Compound & Space group & Case & Method & Result \\
\hline
MgZr2CF4 & P-3m1 & wavelength: 1550, thickness: 10 & PBEsol, for the best-conducting or the mean polarisation & lowest plasmon energy (best-conducting or mean polarization) 2.49 eV \\
La$_{2}$Ge$_{2}$Se & R-3m & - & r2SCAN+rVV10 & magnetization M 0.00 μB/atom \\